| compound | system | theory | remark | result |
|---|---|---|---|---|
| HF$_{2}$⁻ attack on a WO$_{2}$(OH)-OWO$_{2}$OH cluster representing WO$_{3}$ with W–O bond rupture in aqueous medium | 4 further explicit waters, etchant at 1 mol/L, a path on which the metal first binds the new group | ωB97M-V/C-PCM//B3LYP-D4 | this method missed its lab check; includes the metal's uptake of water; the metal may hold too few waters; forms with a further bridge, which can be much lower, were left out | Gibbs energy of the third intermediate relative to the separated reactants (with the bond whole and a new group other than water on the metal, 25 °C) -141.7 kJ/mol; Gibbs energy of the fourth transition state relative to the separated reactants (W-O breaks, 25 °C) -113.9 kJ/mol; Gibbs energy of the product complex relative to the separated reactants (25 °C) -128.2 kJ/mol |
| the aqueous cleavage of the Si-N bond of Si(CH3)2(NH2)-NHSiH3 (a cluster model of SiCN) by H2F3⁻ | 3 further explicit waters, etchant at 1 mol/L, associative path | r2SCAN-D4/SMD//B3LYP-D4 | this method missed its lab check | Gibbs energy of the third intermediate relative to the separated reactants (adduct, 25 °C) -19.8 kJ/mol; Gibbs energy of the product complex relative to the separated reactants (25 °C) -64.1 kJ/mol |
| the aqueous cleavage of the Si-O bond of Si(NH2)3-OSiH3 (a cluster model of silicon oxynitride) by F⁻ with NH4⁺ | 3 further explicit waters, etchant at 1 mol/L, its parts already together, associative path | ωB97M-V/SMD//B3LYP-D4 | this method missed its lab check | Gibbs energy of the third intermediate relative to the separated reactants (adduct, 25 °C) -26.7 kJ/mol; Gibbs energy of the fourth transition state relative to the separated reactants (Si-O breaks, 25 °C) 32.5 kJ/mol; Gibbs energy of the product complex relative to the separated reactants (25 °C) -10.0 kJ/mol |
| reaction of Si(NH$_{2}$)F$_{2}$-NHSiH$_{3}$ (cluster model of silicon nitride) with HO$_{2}$⁻ in water that cleaves the Si-N bond of the cluster while leaving the O-O bond of HO$_{2}$⁻ intact | 3 further explicit waters, etchant at 1 mol/L, associative path | ωB97M-V/C-PCM//B3LYP-D4 | this method missed its lab check | Gibbs energy of the third intermediate relative to the separated reactants (adduct, 25 °C) -40.7 kJ/mol; Gibbs energy of the fourth transition state relative to the separated reactants (H transfer, 25 °C) -20.7 kJ/mol; Gibbs energy of the fourth intermediate relative to the separated reactants (adduct, 25 °C) -30.5 kJ/mol; Gibbs energy of the fifth transition state relative to the separated reactants (Si-N breaks, 25 °C) -2.7 kJ/mol; Gibbs energy of the product complex relative to the separated reactants (25 °C) -52.4 kJ/mol |